DFT results

Crystal, Space group, Case, Functional, Remark, Result
tungsten mononitride, No. 221, migration of the Bi interstitial, RPBE on r2SCAN geometries, not checked against measurements, "energy of the true interstitial above the lowest form, where it takes a host atom's site 2.09 eV"
cubic diamond (carbon), -, "Be–Sn complex (Be_C–Sn_C), charge state -1, total spin 1/2, approximate point group C3v", PBEsol on HSE06 geometries, -, net spin on all the Be atoms 0.20 electrons; net spin on all the C atoms 0.63 electrons; net spin on all the Sn atoms 0.17 electrons
amorphous Ga2O3 (a-Ga2O3), -, "H atom (of a hydroxyl; nearest O at 0.978 and 1.91 Å; its O has Ga at 1.88 Å (which has 4 O), Ga at 1.96 Å (6 O)) at interstitial H (charge +1; as a hydroxyl; nearest metals Ga at 2.4 Å, Ga at 2.5 Å, Ga at 2.5 Å, Ga at 2.6 Å and Ga at 3.0 Å)", DFT (r2SCAN), "such values missed their lab check, which had only other elements; a learned potential made the glass", quadrupole coupling C_Q of ²H 0.247 MHz; field-gradient asymmetry η 0.07
P21/c monoclinic phase of HfO2 with Ga dopants on 9.38% of cation sites and V co-dopants on 9.38%, -, "zero pressure, one Hf26Ga3V3O64 SQS", r2SCAN+rVV10, not checked against measurements, energy relative to the polar Pca21 phase -39.6 meV per formula unit
"Ni/Si-terminated NiSi(111) precovered with 1.9 (EtCp) per nm², with SiHCl2 adsorbed", -, A = 1.54 nm², optB88-vdW//rev-vdW-DF2, the same calculation in rev-vdW-DF2 missed its lab check on clean surfaces; the clean surface's cell may differ in width, change in adsorption energy from the clean surface (positive if weaker) -0.18 eV
water-solvated [Ru(NH3)6(H2O)]⁴⁺ cation, -, "capped trigonal prismatic, spin multiplicity 1", B3LYP-D4/C-PCM with 12 explicit outer waters, -, mean bond length from Ru to ammonia 2.129 Å; mean bond length from Ru to water 2.056 Å; number of hydrogen bonds donated to the outer waters 14; number of hydrogen bonds accepted from the outer waters 0.00
"aqueous conversion of [Pb(C2H4NO2)(OH)(H2O)] (distorted seesaw, singlet, ligand bound by 1 amine N and 1 carboxyl O) to [Pb(C2H4NO2)(OH)(H2O)2] (seesaw, singlet, ligand bound by 1 carboxyl O)", -, "balanced by liquid water; ligand, in any protonation state: glycinate", LC-ωPBE-D3(BJ)/SMD//B3LYP-D4 with no outer waters, not checked against measurements, standard Gibbs energy change at 25 °C 37.5 kJ/mol
zinc blende gallium(III) arsenide, -, "Fe interstitial defect (Fe_i), charge +1, spin 3/2, about C3v symmetry, nucleus: As with 4 Ga at 2.47 to 2.49 Å and 1 Fe at 2.88 Å, 2.88 Å from the atom with the most spin, mean of 3 alike", hybrid DFT (HSE06), the isotropic part lacks core polarization; in a test radical the isotropic part was over 25% off the all-electron value, isotropic ⁷⁵As hyperfine coupling a 23.2 MHz; axial ⁷⁵As hyperfine coupling b (A∥ = a + 2b) -1.51 MHz
cubic indium(III) phosphide, No. 216, "O–Si complex (O_P–Si_In), lowest-energy structure taken separately for each charge", hybrid DFT (HSE06), -, transition level above the valence band top at a hydrostatic volume change of -1.5% (+2/0) 0.690 eV; transition level above the valence band top at a hydrostatic volume change of +1.5% (+2/0) 0.834 eV; transition level above the valence band top at -2% biaxial strain in the (001) plane in the most favourable orientation (+2/0) 0.517 eV; transition level above the valence band top at +2% biaxial strain in the (001) plane in the most favourable orientation (+2/0) 0.693 eV; transition level above the valence band top at -1% strain under uniaxial stress along [110] in the most favourable orientation (+2/0) 0.677 eV; transition level above the valence band top at +1% strain under uniaxial stress along [110] in the most favourable orientation (+2/0) 0.737 eV
InSb (F-43m) with Mg replacing 6.25% of the In atoms (9.0×10²⁰ cm⁻³), -, "periodically repeated neutral impurity, at the pure host's r2SCAN+rVV10 lattice constants, SOC not included", DFT (r2SCAN), not checked against measurements, number of free holes per dopant 1
Al3GaP4, No. 215, "Cl atom occupying a P lattice site (Cl_P), alloy with an ordered atomic arrangement", DFT (r2SCAN), -, "distance from the Cl atom to its nearest neighbour, Al (charge +1) 2.46 Å; displacement of the Cl atom from the lattice site (charge +1) 0.19 Å; distance from the Cl atom to its nearest neighbour, Al (charge 0) 2.31 Å; displacement of the Cl atom from the lattice site (charge 0) 0.94 Å"
Bi3SbTe6, No. 166, "As interstitial defect (As_i), ordered alloy, at the chemical-potential limit that minimizes the defect formation energy, μ_As = 0 eV referenced to the element", r2SCAN+rVV10 with HSE06 band edges, a lower state may be missing; the defect may not keep this charge in a larger cell; not checked against measurements, formation energy with Fermi level at valence band top (charge +5) 1.41 eV; formation energy with Fermi level at valence band top (charge +4) 1.04 eV
amorphous 2:3:1 indium-gallium-zinc oxide, -, "O atom (bonded to 1 In and 2 Ga; 3.06 Å from the defect) at an O vacancy (charge 0; the missing O was bonded to 2 Ga and 1 Zn; nearest metals Ga at 1.5 Å, Zn at 1.8 Å, In at 2.5 Å, Ga at 3.0 Å and Zn at 3.2 Å)", LAK on r2SCAN geometries, such values missed their lab check; a learned potential made the glass, quadrupole coupling C_Q of ¹⁷O 5.73 MHz
pristine Mo(110), -, "band of the antisymmetric deformation of CH3 bonded to Al and Mo (the lower in wavenumber of 2 such; one mode per cell) at the reacting site after the step AlMe3 → AlMe2* + Me*, simulation cell of 1.1 nm²", DFT-PBEsol, such values missed their lab check in r2SCAN+rVV10; the product may have lower forms, harmonic wavenumber 1228 cm-1
"β-Si3N4(0001) (6.0 OH/nm², 6.0 NH/nm²)", -, "reacted Ta(NMe2)5 (turned into C10H31N5Ta (with H from the slab, with no bond to the surface)), at a coverage of 0.67/nm²", r2SCAN on r2SCAN+rVV10 geometries, "the surface is metastable, as it has a lower form; other products may be lower", shift of the vacuum level by the adsorbate (relative to the adsorbate-free surface) -1.95 eV
BN, F-43m, "C on N's site next to O on N's site, charge 0, Cs symmetry", HSE06 at r2SCAN's lattice, -, mean distance from C to 4 B neighbours (for the defect's C) 1.551 Å; mean distance from O to 3 B neighbours (for the defect's O) 1.614 Å
"hydroxylated monoclinic HfO2(001), with 7.6 bridging OH per nm²", -, "Sn atom (in C8H25N4Sn; bonded to 4 N, and to 2 O of the surface) of reacted Sn(NMe2)4 (turned into C8H25N4Sn (with H from the slab, on Hf and O)), coverage 0.95 per nm²", r2SCAN ΔSCF on r2SCAN+rVV10 geometries, not checked against measurements; other products may be lower, core-level Sn 3d5/2 binding-energy shift (relative to Sn bonded to 4 N in gaseous Sn(NMe2)4) 0.15 eV; initial-state part of the Sn 3d5/2 shift (relative to Sn bonded to 4 N in gaseous Sn(NMe2)4) 1.15 eV; final-state (screening) part of the Sn 3d5/2 shift (relative to Sn bonded to 4 N in gaseous Sn(NMe2)4) -1.00 eV
niobium disilicide, No. 180, "vacancy-assisted Co migration, substituting for Nb, as a complex with a vacant Nb site", DFT (r2SCAN), not checked against measurements; an upper bound; activation energies built on it missed their lab check, migration barrier (along [001]) 4.67 eV; upper bound on the migration barrier (in all three dimensions) 4.82 eV; top of the highest hop in which the guest moves (above the lowest guest-vacancy pair) 3.18 eV
dissociation of adsorbed CH3CH(CH3)OH into adsorbed CH3CH(CH2)OH and H on CH2CHCH2-precovered Ir(111) (2.9 CH2CHCH2 per nm²), -, A = 1.03 nm², harmonic transition-state theory on rev-vdW-DF2, "this method missed its lab check on clean surfaces' barriers; the layer rearranges into a higher form than its reference, and a lower one may exist; any barrier to entering the layer is left out; may be too fast, as any rise to the separated fragments isn't counted", "log10 of the reaction probability per collision from the gas (300 °C, if the layer doesn't block it) -6.5"
rock salt magnesia, -, "Li–Li complex (Li_Mg–Li_Mg), charge 0, spin 1, about D2h symmetry, nucleus: Mg with 6 O at 2.04 to 2.12 Å, 2.1 Å from the atom with the most spin, mean of 4 alike", DD-PBE0 on HSE06 geometries, "HSE06, which gave the structure, may spread the hole too far", quadrupole coupling eQVzz/h of ²⁵Mg 2.47 MHz; net spin on the atom (in its Voronoi cell) 0.000 electrons
bilayer of GaSe-type Ga2SSe (S-Ga-Ga-Se from the bottom) in AbbA BccB stacking, -, "stacking notation starts at the bottom, capitals mark anions", DFT (LDA), not checked against measurements, valence band maximum relative to the vacuum above -5.626 eV; conduction band minimum relative to the vacuum above -3.940 eV
second transition state in the aqueous cleavage of the Si-H bond of Si(SiH3)3-H (a cluster model of silicon) by HF2⁻, -, "2 further explicit waters, etchant at 1 mol/L, associative path; at this point: Si-H breaks and H transfer", ωB97M-V/SMD//B3LYP-D4, -, Si-H Wiberg bond order (bond to the leaving group) 0.62; intrinsic atomic orbital charge on the central Si 0.36 e; intrinsic atomic orbital charge on the leaving H -0.31 e
MoO2Cl2/InAs(110) adsorption system with a bare substrate, -, "non-dissociative adsorption, θ = 0.64 nm⁻²", ωB97M-V//r2SCAN+rVV10, the same calculation in r2SCAN+rVV10 missed its lab check, adsorption energy (negative if bound) -1.36 eV
α-quartz silicon dioxide, No. 154, "C–N complex (C_O–N_O), lowest-energy structure taken separately for each charge", DD-r2SCAN, depends on the cell's size; not checked against measurements, "lowest principal value of the elastic dipole (positive if it expands the crystal) (charge +1, Fermi level at the valence band top) -13.9 eV; middle principal value of the elastic dipole (positive if it expands the crystal) (charge +1, Fermi level at the valence band top) -3.9 eV; highest principal value of the elastic dipole (positive if it expands the crystal) (charge +1, Fermi level at the valence band top) 1.6 eV"